Calculated properties

At the r2SCAN level, Mn-segregated Ru(0001)/TaN(0001) coincidence interface, with TaN in the WC prototype and N-terminated (interfacial solute density of one atom per 1.01 nm², 16:13 surface cells in coincidence at 13.9°, TaN side strained by 2.2% and 2.2%) (remark: this method missed its lab check; an idealized interface, with no sites tried inside the TaN; the fracture surfaces are metastable) shows a Rice-Wang change in the work of separation per solute atom (negative if embrittling) (solute on the Ru fracture surface) of 0.45 eV and a change in the work of separation per area (solute on the Ru fracture surface) of 0.07 J/m².
At the r2SCAN level, the bcc Mo Σ11 (113)[1-10] symmetric tilt grain boundary containing P (1 solute atom per 0.99 nm²) (remark: only its sign was checked against measurements) shows a Rice-Wang change in the work of separation per solute atom (negative if embrittling) (solute at its most stable site on either fracture surface) of -0.84 eV and a change in the work of separation per area (solute at its most stable site on either fracture surface) of -0.14 J/m².
At the r2SCAN level, P on the Si site at the Pnma NiSi(010)/Ta-terminated WC-type TaN(0001) coincidence interface (interfacial solute density of one atom per 1.42 nm², 5:19 surface cells in coincidence at 7.4°, TaN side strained by 3.5% and -3%) (remark: this method missed its lab check; an idealized interface, with no sites tried inside the TaN; the host has moments that may be an artifact; the conductor would break within itself first) shows a Rice-Wang change in the work of separation per solute atom (negative if embrittling) (solute on the NiSi fracture surface) of -0.68 eV and a change in the work of separation per area (solute on the NiSi fracture surface) of -0.08 J/m².
At the PBEsol level, Mn_Mo at the (103)[010] symmetric tilt grain boundary in C11b MoSi$_2$ (1 solute atom per 0.99 nm²) (remark: not checked against measurements) shows a Rice-Wang change in the work of separation per solute atom (negative if embrittling) (solute at its most stable site on either fracture surface) of -0.66 eV.
At the RPBE+D4 level, Ti at the coherent Cu(111)–2 ML h-BN interface (interfacial solute density of one atom per 0.66 nm², 1:1 surface cells in coincidence at 0°, BN side strained by 0.7% and 0.7%) (remark: the same calculation in r2SCAN missed its lab check; an idealized interface, with no sites tried inside the BN; its dispersion energy is unsure; its electronic state is unsure; includes a transfer of charge that parted faces wouldn't have) shows a Rice-Wang change in the work of separation per solute atom (negative if embrittling) (solute on the BN fracture surface) of 3.38 eV.
At the RPBE level, tungsten at the Σ9 (114)[1-10] symmetric tilt grain boundary in fcc iridium (1 solute atom per 1.25 nm²) (remark: only its sign in r2SCAN was checked against measurements; the parted cell's thin grains changed as it relaxed) shows a Rice-Wang change in the work of separation per solute atom (negative if embrittling) (solute at its most stable site on either fracture surface) of -0.05 eV.
At the r2SCAN level, Cu substitution for Ni at the (111) TB in MnP-type NiSi (1 solute atom per 1.14 nm²) (remark: not checked against measurements; the cut leaves faces that lie above the crystal's plain ones) shows a Rice-Wang change in the work of separation per solute atom (negative if embrittling) (solute left where the cleavage finds it) of -0.11 eV, a change in the work of separation per area (solute left where the cleavage finds it) of -0.02 J/m² and a free-surface segregation energy from a substitutional site in bulk NiSi (negative if bound) (solute left where the cleavage finds it) of -0.65 eV.
According to PBEsol, Hf at the fcc Cu Σ17(410)[001] symmetric tilt grain boundary (1 solute atom per 0.79 nm²) (remark: only its sign in r2SCAN was checked against measurements) has a Rice-Wang change in the work of separation per solute atom (negative if embrittling) (solute at its most stable site on either fracture surface) of 1.25 eV.
According to RPBE, Hf segregated to the coincidence interface between Mo(110) and TiN(001) (interfacial solute density of one atom per 0.84 nm², 12:10 surface cells in coincidence at 26.2°, TiN side strained by -1.9% and -4.1%) (remark: the same calculation in r2SCAN missed its lab check; an idealized interface, with no sites tried inside the TiN; the fracture surfaces are metastable) has a Rice-Wang change in the work of separation per solute atom (negative if embrittling) (solute on the TiN fracture surface) of 3.84 eV.
At the PBEsol level, W segregant at the N-terminated Ir(111)/WC-type TaN(0001) coincidence interface (interfacial solute density of one atom per 1.02 nm², 16:13 surface cells in coincidence at 13.9°, TaN side strained by 2.7% and 2.7%) (remark: the same calculation in r2SCAN missed its lab check; an idealized interface, with no sites tried inside the TaN; the fracture surfaces are metastable) shows a Rice-Wang change in the work of separation per solute atom (negative if embrittling) (solute on the TaN fracture surface) of 1.37 eV.
According to PBEsol, Si-segregated Cu(001)/TiN(001) coincidence interface (interfacial solute density of one atom per 0.83 nm², 13:9 surface cells in coincidence at 33.7°, TiN side strained by 1.5% and 1.5%) (remark: the same calculation in r2SCAN missed its lab check; an idealized interface, with no sites tried inside the TiN) has a Rice-Wang change in the work of separation per solute atom (negative if embrittling) (solute on the TiN fracture surface) of 1.46 eV.
At the RPBE level, the Σ3 [1-10](111) symmetric tilt grain boundary in RuAl of CsCl type, doped with O on an interstitial site (1 solute atom per 0.62 nm²) (remark: not checked against measurements; the fracture surfaces are metastable; the host has moments that may be an artifact) shows a Rice-Wang change in the work of separation per solute atom (negative if embrittling) (solute at its most stable site on either fracture surface) of -1.92 eV.